{"formula": "gamma-indium monoselenide", "sg": "R3m", "case": "interstitial iron", "xc": "r2SCAN+rVV10 with HSE06 band edges", "remark": "a lower state may be missing; less sure for a partly filled d or f shell", "(+2/+1) CTL above the VBM [eV]": 0.40, "(+2/+1) CTL below the CBM [eV]": 0.76, "(+1/0) CTL above the VBM [eV]": 0.96, "(+1/0) CTL below the CBM [eV]": 0.19}
{"formula": "diamond cubic Si", "sg": "Fd-3m", "case": "As on Si's site next to Sb on Si's site, net spin 0 μB at charge +2 and 1 μB at charge +1", "xc": "HISS", "remark": "the pair isn't bound at some charges; this method missed its lab check", "(+2/+1) CTL above the VBM [eV]": 1.02, "(+2/+1) CTL below the CBM [eV]": 0.40}
{"formula": "zincblende cadmium telluride", "sg": "F-43m", "case": "niobium incorporated on the cadmium sublattice", "xc": "r2SCAN+rVV10 with HSE06 band edges", "remark": "spin-orbit coupling matters here, and is left out; less sure for a partly filled d or f shell; a charge may not be stable", "(+2/+1) CTL above the VBM [eV]": 0.17, "(+2/+1) CTL below the CBM [eV]": 1.41}
{"formula": "wurtzite gallium(III) nitride", "case": "complex of lithium incorporated on the gallium sublattice and magnesium incorporated on the gallium sublattice, μ_tot(q = -1) = 2 μB, μ_tot(q = -2) = 1 μB", "xc": "DD-r2SCAN", "remark": "the pair isn't bound at some charges", "(-1/-2) CTL above the VBM [eV]": 1.28, "(-1/-2) CTL below the CBM [eV]": 2.41}
{"formula": "amorphous LaAlO3 with one added W atom", "case": "most stable site in each amorphous cell, cell-averaged", "xc": "r2SCAN+rVV10 on r2SCAN geometries", "remark": "not checked against measurements; a learned potential made the glass", "(+6/+5) CTL above the VBM [eV]": 1.79, "(+5/+4) CTL above the VBM [eV]": 1.86, "(+4/+3) CTL above the VBM [eV]": 2.40, "(+3/+2) CTL above the VBM [eV]": 2.86, "(+2/+1) CTL above the VBM [eV]": 3.17, "(+1/0) CTL above the VBM [eV]": 3.26}
{"formula": "ordered Mg0.25Zn0.75Se", "sg": "P-43m", "case": "interstitial arsenic, ordered alloy", "xc": "r2SCAN with HSE06 band edges", "remark": "a lower state may be missing; a charge may not be stable; the host's gap may be too narrow", "(+1/0) CTL above the VBM [eV]": 1.68, "(+1/0) CTL below the CBM [eV]": 0.96, "(0/-1) CTL above the VBM [eV]": 1.77, "(0/-1) CTL below the CBM [eV]": 0.86}
{"formula": "stibnite antimony sulfide", "case": "carbon incorporated on the antimony sublattice, Wyckoff position 4c, coordinated by 5 S at an average distance of 2.70 Å", "xc": "DD-RSH-CAM", "remark": "a charge may not be stable; this method missed its lab check", "(+1/0) CTL above the VBM [eV]": 1.36, "(+1/0) CTL below the CBM [eV]": 0.45, "(0/-1) CTL above the VBM [eV]": 1.58, "(0/-1) CTL below the CBM [eV]": 0.23}
{"formula": "rhombohedral bismuth(III) selenide", "case": "interstitial tantalum", "xc": "DD-RSH-CAM", "remark": "a lower state may be missing; spin-orbit coupling matters here, and is left out; less sure for a partly filled d or f shell; a charge may not be stable; this method missed its lab check", "(+4/+3) CTL above the VBM [eV]": 0.61, "(+4/+3) CTL below the CBM [eV]": 0.14}
{"formula": "zircon-type hafnium orthosilicate", "case": "tin incorporated on the hafnium sublattice, μ_tot(q = 0) = 0 μB, μ_tot(q = -1) = 1 μB", "xc": "HISS", "remark": "one charge is never the lowest (negative U); this method missed its lab check", "(0/-1) CTL above the VBM [eV]": 6.00, "(0/-1) CTL below the CBM [eV]": 2.21}
{"formula": "ordered Hf0.5Zr0.5O2", "sg": "Pc", "case": "complex of tungsten incorporated on the hafnium sublattice and interstitial hydrogen, total spin moment of 1 μB in the +2 charge state and 2 μB in the +1 charge state, with a metastable structure in the +2 charge state", "xc": "HSE06 hybrid DFT", "remark": "the pair isn't bound at some charges", "(+2/+1) CTL above the VBM [eV]": 3.06, "(+2/+1) CTL below the CBM [eV]": 2.56}
{"formula": "YAl3N4", "sg": "Cm", "case": "rhenium incorporated on the yttrium sublattice, ordered alloy", "xc": "DD-RSH-CAM", "remark": "spin-orbit coupling matters here, and is left out; less sure for a partly filled d or f shell; a charge may not be stable", "(0/-2) CTL above the VBM [eV]": 3.97, "(0/-2) CTL below the CBM [eV]": 0.29}
{"formula": "InGaZnO4 (IGZO)", "sg": "P2/m", "case": "complex of tungsten incorporated on the indium sublattice and an oxygen self-interstitial, cation-ordered structure, In site coordinated by 6 O, average distance 2.19 Å, total magnetic moment 0 μB for q = +3 and 1 μB for q = +2, metastable configuration for q = +3", "xc": "DD-r2SCAN", "remark": "one charge is never the lowest (negative U)", "(+3/+2) CTL above the VBM [eV]": 2.18, "(+3/+2) CTL below the CBM [eV]": 1.90}